DFT results

Compound; Symmetry; Method; Bulk modulus K [GPa]
IrPt₂Al₂; P-3m1; HSE06; 205
CuPb₂P₃; Imm2; PBEsol; 64
NbNiPt₂; Pmmn; PBEsol; 267
Cs2KAc3Te6; C2/m; PET-MAD-S 1.6 (machine-learned potential); 23
MnCo₇; Fm-3m; PBEsol; 193
NbAu; Cmme; PBEsol; 184
Zn₄S₂SeTe; I-4; LDA; 73
Cs₃KAg₂Sb₂; Pm; PBEsol; 16
ZnSnSe; P3m1; PBEsol; 58
B₄N₃P; Cm; PBEsol; 290
MgZnY₄Sc₂N₂; I4/mmm; HSE06; 88
MgCoGa; I4mm; r2SCAN; 85